First-principles data

When an O atom (bonded to 1 Ga and 3 Zn; 3.93 Å from the defect) at interstitial H (charge +1; as a hydroxyl; nearest metals Ga at 2.3 Å, Ga at 2.6 Å, In at 2.8 Å, In at 3.1 Å and In at 3.1 Å) in a-InGaZnO₄ (cooling rate 3 K/ps) is calculated with LAK on r²SCAN geometries (remark: such values missed their lab check; a learned potential made the glass), the ¹⁷O C_Q is -3.03 MHz.